BiAlTeO6 (space group P-31c) was studied in r²SCAN, where its highest infrared-active longitudinal optical mode frequency equals 756 cm⁻¹.